First-principles data

dissociation of adsorbed NH3 into adsorbed NH2 and H on Ru(10-15) with 1.8 preadsorbed ethylbenzene molecules per nm², 1.69 nm² cell, PhEt: ethylbenzene by harmonic transition-state theory on RPBE//rev-vdW-DF2 (remark: any barrier to entering the layer is left out) -> log10 of the reaction probability per collision from the gas (300 °C, if the layer doesn't block it) -6.9
HCOOH(ads) → HCOO(ads) + H(ads) on Mo(321) at a N(CH3)2 precoverage of 3.6 nm⁻², 1.11 nm² cell by harmonic transition-state theory on RPBE//rev-vdW-DF2 (remark: any barrier to entering the layer is left out) -> log10 of the reaction probability per collision from the gas (300 °C, if the layer doesn't block it) -7.2